First-principles data

β-Si3N4(0001) with 6.0 NH2 and 6.0 NH per nm², band of the symmetric C-H stretch of CH3 bonded to Si (one mode per cell) at the reacting site after the step N-H* + SiMe2(NMe2)2 → N-SiMe(NMe2)2* + CH4, 1.5 nm² cell
functional: r²SCAN+rVV10
remark: not checked against measurements; the product may have lower forms
infrared intensity per cell for polarization perpendicular to the surface: 4.8 km/mol

hydroxylated α-cristobalite SiO<sub>2</sub>(101) (single silanols, 4.9 OH/nm²), band of the antisymmetric C-H stretch of CH2 bonded to C and Si (mixed with the antisymmetric C-H stretch of CH2 bonded to two C; one mode per cell) at the reacting site after the step O-H* + Si(nPr)(OMe)3 → O-Si(nPr)(OMe)2* + MeOH, slab model with a cell area of 1.6 nm²
functional: GGA-PBEsol
remark: not checked against measurements; the product may have lower forms; rough, from few k-points
absolute IR intensity A per cell (E ∥ surface, both directions summed): 12 km/mol

clean Si(001)-2×1, band of the bend of SiH bonded to three Si (2 modes per cell) at the reacting site after the step SiH2Cl2(g) → SiHCl2* + H* (at the two atoms of one dimer (bare Si and bare Si)), 2.4 nm² cell
functional: r²SCAN+rVV10
remark: not checked against measurements; this method's intensities are noisy on Si and Ge, and weak ones by twofold or more; the product may have lower forms
infrared intensity per cell for polarization perpendicular to the surface: 1.2 km/mol

hydroxylated α-Al<sub>2</sub>O<sub>3</sub>(0001) (15.3 bridging OH/nm²), band of the bend of OH bonded to two Al (the 3rd highest in wavenumber of 3 such; one mode per cell) at the reacting site before the step O-H* + Hf(MeCp)2Me(OMe) → O-Hf(MeCp)2(OMe)* + CH4, slab model with a cell area of 1.4 nm²
functional: GGA-PBEsol
remark: not checked against measurements; less sure, as it couples to atoms that were held
infrared intensity per cell for polarization perpendicular to the surface: 4.8 km/mol

hydroxylated m-HfO<sub>2</sub>(-111) (2.3 terminal OH and 2.3 μ-OH per nm²), band of the torsion of OH bonded to Hf (mixed with the Hf-O stretch of OH bonded to Hf; 4 modes per cell) at the reacting site before the step O-H* + HfI4 → O-HfI3* + HI, slab model with a cell area of 1.3 nm²
functional: r²SCAN+rVV10
remark: not checked against measurements; less sure, as it couples to atoms that were held
infrared intensity per cell for polarization perpendicular to the surface: 46 km/mol